Computed values

crystal, system, functional, remark, result
clean (100) surface of TiN, "tricarbonyl(1,3-cyclohexadiene)ruthenium adsorbed on a full inhibitor layer of trimethoxy(propyl)silane (bound by Si(nPr)(OMe)3 → SiC5H13O2* + CH3O*; 1.7 per nm²), less one molecule per cell,, cell footprint 1.78 nm², gas pressure set to 10 Pa", transition-state theory on r²SCAN+rVV10, not checked against measurements; with estimated vibrations, "base-10 logarithm of the equilibrium fractional coverage of the intact adsorbate at 250 °C, without reactions -5.2"
amorphous SiO2 with 4.1 OH per nm², "bis(hexafluoroacetylacetonato)copper adsorbed, 2.90 nm² cell, gas at 10 Pa", transition-state theory on HSE06-D3(BJ)//r²SCAN+rVV10, not checked against measurements; one patch of a glass that a learned potential made; the slab has a lower form, "base-10 logarithm of the equilibrium fractional coverage of the intact adsorbate at 250 °C, without reactions -3.4"
bare Cu(111) surface, "tris(acetylacetonato)rhodium adsorbed, cell footprint 1.48 nm², gas pressure set to 10 Pa", transition-state theory on optB88-vdW//r²SCAN+rVV10, "not checked against measurements; a lower, reacted state exists", "base-10 logarithm of the equilibrium fractional coverage of the intact adsorbate at 250 °C, without reactions -7.9"
amorphous HfO2 with 6.7 F per nm², "tricarbonyl(trimethylenemethane)ruthenium adsorbed on a full inhibitor layer of butanethiol (bound by BuSH + F* → C4H9S* + HF; 4.2 per nm²), less one molecule per cell,, 1.19 nm² cell, gas at 10 Pa", transition-state theory on rev-vdW-DF2//r²SCAN+rVV10, not checked against measurements; one patch of a glass that a learned potential made; the slab has a lower form; with estimated vibrations, "base-10 logarithm of the equilibrium fractional coverage of the intact adsorbate at 250 °C, without reactions -8.4"
bare Ru(0001), "tricarbonyl(trimethylenemethane)ruthenium adsorbed on a full inhibitor layer of phenylphosphonic acid (bound by PhPO3H2 → PC6H6O3* + ½ H2; 1.9 per nm²), 1.57 nm² cell, gas at 10 Pa", transition-state theory on r²SCAN+rVV10, not checked against measurements; with estimated vibrations, "base-10 logarithm of the equilibrium fractional coverage of the intact adsorbate at 250 °C, without reactions -8.0"
bare W(110) surface, "tetrakis(dimethylamido)hafnium adsorbed on a full inhibitor layer of aniline (bound by aniline → C6H6N* + ½ H2; 2.7 per nm²), cell footprint 1.48 nm², gas pressure set to 10 Pa", transition-state theory on rev-vdW-DF2//r²SCAN+rVV10, not checked against measurements; with estimated vibrations, "base-10 logarithm of the equilibrium fractional coverage of the intact adsorbate at 250 °C, without reactions -8.2"
a-Al₂O₃ (7.2 OH/nm²) bearing O-Co(C₅H₅)* formed by O-H* + Cp2Co → O-Co(C₅H₅)* + CpH, "H2 adsorbed, cell footprint 1.11 nm², gas pressure set to 10 Pa", transition-state theory on ωB97M-V//r²SCAN+rVV10, not checked against measurements; includes a rearrangement of the surface; its electronic state is in doubt; one patch of a glass that a learned potential made; the precursor's own reaction is doubtful; the slab has a lower form, "base-10 logarithm of the equilibrium fractional coverage of the intact adsorbate at 250 °C, without reactions -11.5"
a-MoO₃ with 4.1 OH/nm² (Mo native oxide model), "HfCl4 adsorbed on a full inhibitor layer of pyridine (bound by pyridine → C5H4N* + H*; 2.0 per nm²), less one molecule per cell,, cell footprint 1.46 nm², gas pressure set to 10 Pa", transition-state theory on r²SCAN+rVV10, not checked against measurements; a better pose may have been missed; one patch of a glass that a learned potential made; with estimated vibrations, "base-10 logarithm of the equilibrium fractional coverage of the intact adsorbate at 250 °C, without reactions 0.0"
"amorphous WO3 with 4.1 OH per nm² (a model of tungsten's native oxide), carrying the product of O-H* + Ru(C6H6)(chd) → O-Ru(C6H6)(chd·H)*", "H2 adsorbed, cell footprint 1.46 nm², gas pressure set to 10 Pa", transition-state theory on optB88-vdW//r²SCAN+rVV10, not checked against measurements; one patch of a glass that a learned potential made, "base-10 logarithm of the equilibrium fractional coverage of the intact adsorbate at 250 °C, without reactions -6.6"
"bare CoSi2(111), ending in a Si-Co-Si trilayer", "MoCl5 adsorbed, 1.10 nm² cell, gas at 10 Pa", transition-state theory on rev-vdW-DF2//r²SCAN+rVV10, "not checked against measurements; a lower, reacted state exists", "base-10 logarithm of the equilibrium fractional coverage of the intact adsorbate at 250 °C, without reactions 0.0"
"Si₀.₅Ge₀.₅(100) with OH on the Si end and H on the Ge end of each dimer, placed on alternate sides of the row", "tricarbonyl(trimethylenemethane)ruthenium adsorbed, cell footprint 1.22 nm², gas pressure set to 10 Pa", transition-state theory on rev-vdW-DF2//r²SCAN+rVV10, not checked against measurements; one random arrangement of the alloy, "base-10 logarithm of the equilibrium fractional coverage of the intact adsorbate at 250 °C, without reactions -9.1"
"Si(100)-(2×1), with one Cl on each dimer atom", "bis(cyclopentadienyl)ruthenium adsorbed, 1.18 nm² cell, gas at 10 Pa", transition-state theory on optB88-vdW//r²SCAN+rVV10, not checked against measurements, "base-10 logarithm of the equilibrium fractional coverage of the intact adsorbate at 250 °C, without reactions -6.8"
amorphous InGaZnO₄ film surface with an areal OH density of 6.9/nm², "MoF6 adsorbed, cell footprint 1.16 nm², gas pressure set to 10 Pa", transition-state theory on HSE06-D3(BJ)//r²SCAN+rVV10, "not checked against measurements; a lower, reacted state exists; includes a rearrangement of the surface; one patch of a glass that a learned potential made; the slab has a lower form", "base-10 logarithm of the equilibrium fractional coverage of the intact adsorbate at 250 °C, without reactions 0.0"
"amorphous Ta2O5 with 4.7 OH per nm², carrying the product of O-H* + Ru(acac)2(CO)2 → O-Ru(acac)(CO)2* + Hacac", "H2 adsorbed, cell footprint 1.27 nm², gas pressure set to 10 Pa", transition-state theory on rev-vdW-DF2//r²SCAN+rVV10, not checked against measurements; one patch of a glass that a learned potential made; the precursor's own reaction is doubtful; the reference surface relaxed to a lower form; the slab has a lower form, "base-10 logarithm of the equilibrium fractional coverage of the intact adsorbate at 250 °C, without reactions -7.3"
"bare WC(0001), ending in W", "MoO2Cl2 adsorbed on a full inhibitor layer of (dimethylamino)trimethylsilane (bound by SiMe3(NMe2) → SiC4H12N* + CH3*; 1.1 per nm²), 0.88 nm² cell, gas at 10 Pa", transition-state theory on optB88-vdW//r²SCAN+rVV10, not checked against measurements; with estimated vibrations, "base-10 logarithm of the equilibrium fractional coverage of the intact adsorbate at 400 °C, without reactions 0.0"
bare Mo(110), "Mo(CO)6 adsorbed on a full inhibitor layer of benzenethiol (bound by PhSH → C6H5S* + ½ H2; 2.0 per nm²), less one molecule per cell,, 1.54 nm² cell, gas at 10 Pa", transition-state theory on rev-vdW-DF2//r²SCAN+rVV10, not checked against measurements; the adsorbed molecule has taken so much charge that it has all but reacted; with estimated vibrations, "base-10 logarithm of the equilibrium fractional coverage of the intact adsorbate at 250 °C, without reactions 0.0"
bare Pt(111) surface, "H2 adsorbed on a full inhibitor layer of acetic acid (bound by AcOH → C2H3O2* + ½ H2; 7.2 per nm²), cell footprint 1.67 nm², gas pressure set to 10 Pa", transition-state theory on optB88-vdW//r²SCAN+rVV10, r2SCAN+rVV10 missed its lab check on layers' densities and losses; a bond of the adsorbed molecule is much longer than in the gas, "base-10 logarithm of the equilibrium fractional coverage of the intact adsorbate at 250 °C, without reactions -12.4"
amorphous Si₃N₄ with 4.3×10¹⁴ cm⁻² NH₂ and 4.3×10¹⁴ cm⁻² NH, "dicobalt hexacarbonyl tert-butylacetylene adsorbed, cell footprint 1.16 nm², gas pressure set to 10 Pa", transition-state theory on HSE06-D3(BJ)//r²SCAN+rVV10, "not checked against measurements; a lower, reacted state exists; one patch of a glass that a learned potential made; the slab has a lower form", "base-10 logarithm of the equilibrium fractional coverage of the intact adsorbate at 250 °C, without reactions -5.5"
clean (001) surface of C54-type TiSi₂, "tris(acetylacetonato)ruthenium adsorbed, cell footprint 1.57 nm², gas pressure set to 10 Pa", transition-state theory on rev-vdW-DF2//r²SCAN+rVV10, not checked against measurements; crowded by its periodic images; the adsorbed molecule has a nearly broken bond; the slab has a lower form, "base-10 logarithm of the equilibrium fractional coverage of the intact adsorbate at 250 °C, without reactions 0.0"
bare Co(0001), "bis(cyclopentadienyl)dimethylhafnium adsorbed, 0.84 nm² cell, gas at 10 Pa", transition-state theory on rev-vdW-DF2//r²SCAN+rVV10, this method missed its lab check on desorption, "base-10 logarithm of the equilibrium fractional coverage of the intact adsorbate at 250 °C, without reactions -5.1"